First-principles data

Within PET-OMat-S (machine-learned potential), tetragonal CoCuSn₄ in P4/mmm, No. 123 (remark: without LO-TO splitting) is found to have a top zone-centre optical mode of 166 cm^-1. orthorhombic MoPt₅ in Cmmm, No. 65 was studied in MACE-MPA-0 (machine-learned potential) (remark: without LO-TO splitting), where its top zone-centre optical mode equals 171 cm^-1.